PBE gives ordered W<sub>0.75</sub>Mo<sub>0.25</sub>Se<sub>1.75</sub>Te<sub>0.25</sub> in #8 (remark: doubtful: it includes the strain energy of another functional's geometry) an enthalpy of formation of -0.51 eV atom⁻¹.

PBE+D3(BJ) predicts that TaMoS<sub>4</sub> in #6 has a min. Mo–1NN distance of 2.415 angstrom and a first-shell Mo bond distance (max.) of 2.421 angstrom.

PBEsol gives B<sub>2</sub>SbN in #115 (remark: without LO-TO splitting) a highest-frequency Γ mode without LO–TO splitting of 798 cm-1.

PBEsol gives Na<sub>2</sub>YTe<sub>2</sub>F in #65 an effective mass of electrons of 0.33 m0.

WC predicts that Cr2Cl5 in C2/c has a largest atomic spin magnetic moment of 3.263 μB.

AM05 predicts that LiCaP in P-62m (-1% biaxial strain in the (0001) plane) has an effective mass of electrons of 0.35 m0.

PBEsol predicts that CoSe in P63/mmc (at 4 GPa) (remark: without LO-TO splitting) has a highest-frequency Γ mode without LO–TO splitting of 267 cm-1.

vdW-DF predicts that VPt<sub>2</sub>Se<sub>4</sub>Te<sub>2</sub> in #12 (uniaxially strained by +1.6% along [010]) has a near-Fermi-level density of states (DOS, window half-width ≈ 0.2 eV) of 0.557 states/eV per atom, a degree of spin polarisation around E<sub>F</sub> of 61.80 % and a largest atomic spin magnetic moment of 1.703 μB.

In the lab, GaN (hexagonal, P63mc) shows a bulk modulus of 188 GPa. PET-OMAD-S (machine-learned potential) predicts that zinc-blende gallium nitride in #216 has a bulk modulus B<sub>0</sub> of 179 GPa.

r2SCAN gives GaAl<sub>2</sub>P<sub>2</sub>N in #44 an effective mass of electrons of 0.26 m0.

MS2 gives WReS<sub>2</sub>Te<sub>2</sub> in #187 a near-Fermi-level density of states (DOS, window half-width ≈ 0.2 eV) of 0.374 states/eV per atom.

PET-OMat-S (machine-learned potential) gives BaSnP<sub>2</sub>O<sub>8</sub> in #164 a lowest zone-centre optic mode frequency (negative when imaginary) of -110.2 cm-1.

PBE gives Cd<sub>5</sub>HgS<sub>3</sub>Te<sub>3</sub> in #156 ((11-20) biaxial strain, ε = +2%) an energy difference ΔE with respect to the unstrained lattice of 4.286 meV per atom and a mean in-plane stress (negative in compression) of 1.252 GPa.

optB88-vdW predicts that ordered NiSi<sub>0.25</sub>Ge<sub>0.75</sub> in #6 ((010) biaxial strain, ε = +2.4%) has a near-Fermi-level density of states (DOS, window half-width ≈ 0.2 eV) of 0.352 states/eV per atom.

PBEsol gives SnPtCo<sub>2</sub>O<sub>4</sub> in #12 a calculated energy gap of 0.00 eV.

PBEsol gives AgNCO in R3m a total (electronic + ionic) dielectric constant of 6.6.

rSCAN gives CdB<sub>4</sub>Ge in #47 a near-Fermi-level density of states (DOS, window half-width ≈ 0.2 eV) of 0.230 states/eV per atom.

SCAN gives ordered Ba<sub>0.5</sub>Sr<sub>0.5</sub>ZrO<sub>3</sub> in #25 (remark: doubtful: it includes the strain energy of another functional's geometry) an enthalpy of formation of -3.66 eV atom⁻¹.

r2SCAN predicts that Ti<sub>3</sub>VSi<sub>2</sub>Ge<sub>2</sub> in #47 ((001) biaxial strain, ε = +1.6%) has a first-shell V bond distance (max.) of 2.897 angstrom.

B3LYP gives GeSiO4 in P21 (+1.5% biaxial strain in the (001) plane) a calculated energy gap of 6.05 eV.

MACE-MPA-0 (machine-learned potential) predicts that ScYO<sub>3</sub> in #167 (at 5 GPa) has a mean atomic volume of 13.9 Å³/atom.

LDA gives magnesium chloride in #63 (remark: doubtful: it includes the strain energy of another functional's geometry) a relative energy (octahedral 1T polymorph taken as zero) of 230.7 meV per atom.

r2SCAN predicts that Nb<sub>3</sub>W<sub>3</sub>C<sub>2</sub>N<sub>4</sub> in #8 has a min. N–1NN distance of 2.158 angstrom and a first-shell N bond distance (max.) of 2.259 angstrom.

LDA gives a nanosheet of SnVS<sub>4</sub> a net magnetization of 0.11 μB per atom.

r2SCAN gives InAuO in #123 (remark: doubtful: it relaxed to a cell whose proportions differ from the given one's by over 8%) a C<sub>44</sub> of -9.28 GPa.

SevenNet-l3i5 (machine-learned potential) predicts that Pb2TiSnO6 in Pmm2 has a mean atomic volume of 13.8 Å³/atom.

PBE predicts that TiPtSe<sub>4</sub> in #10 (remark: doubtful) has a near-Fermi-level density of states (DOS, window half-width ≈ 0.2 eV) of 0.251 states/eV per atom.

PBE predicts that HfV<sub>3</sub>Si<sub>8</sub> in #38 (remark: doubtful: it includes the strain energy of another functional's geometry) has an enthalpy of formation of -0.33 eV atom⁻¹.

r2SCAN predicts that PtCu<sub>2</sub>Al<sub>3</sub> in #123 has a near-Fermi-level density of states (DOS, window half-width ≈ 0.2 eV) of 0.251 states/eV per atom.

GFN1-xTB (tight binding) predicts that InGa<sub>2</sub>P<sub>3</sub> in #156 ((0001) biaxial strain, ε = +0.5%) has an energy difference ΔE with respect to the unstrained lattice of 0.517 meV per atom and a mean in-plane stress (negative in compression) of 0.704 GPa.

MACE-MPA-0 (machine-learned potential) predicts that Si<sub>3</sub>N<sub>2</sub>P<sub>2</sub> in #6 has a G<sub>Hill</sub> of 24.08 GPa and an E<sub>Hill</sub> of 63.97 GPa.

PBE gives a sheet of NbSSe (remark: doubtful) a workfunction of 5.79 eV.